{"compound": "AlN", "system": "ruthenium atom occupying an aluminum lattice site, charge -1, spin 1, about C3v symmetry, nucleus: N with 3 Al at 1.82 to 1.85 Å and 1 Ru at 2.12 Å, 2.12 Å from the atom with the most spin, mean of 3 alike", "method": "DD-PBE0 on HSE06 geometries", "remark": "the ground state is unsure", "¹⁴N isotropic hyperfine coupling constant [MHz]": 3.51, "¹⁴N anisotropic hyperfine constant b (A∥ = a + 2b) [MHz]": -1.38, "¹⁴N NQCC [MHz]": 0.89, "local spin population from Voronoi analysis [electrons]": 0.103}
{"compound": "h-BN", "system": "pair made of a silicon atom occupying a boron lattice site and a vacant boron site, at the measured lattice, charge -3, spin 1/2, about C1 symmetry, nucleus: N with 2 B at 1.41 to 1.45 Å and 1 Si at 1.71 Å, 1.71 Å from the atom with the most spin", "method": "r2SCAN on HSE06 geometries", "remark": "in a test radical the isotropic part was over 25% off the all-electron value", "¹⁴N isotropic hyperfine coupling constant [MHz]": 6.64, "¹⁴N anisotropic hyperfine constant b (A∥ = a + 2b) [MHz]": 1.89}
{"compound": "GaN", "system": "pair made of a calcium atom occupying a gallium lattice site and a magnesium atom occupying a gallium lattice site, charge -1, spin 1/2, about Cs symmetry, nucleus: N with 4 Ga at 1.93 to 1.97 Å, 2.9 Å from the atom with the most spin, mean of 2 alike", "method": "HSE06", "¹⁴N isotropic hyperfine coupling constant [MHz]": 4.31, "¹⁴N anisotropic hyperfine constant b (A∥ = a + 2b) [MHz]": 2.69, "¹⁴N NQCC [MHz]": 0.22, "quadrupole asymmetry parameter": 0.10, "local spin population from Voronoi analysis [electrons]": 0.047, "spin-up minus spin-down s occupation in the atom's PAW sphere [electrons]": 0.002}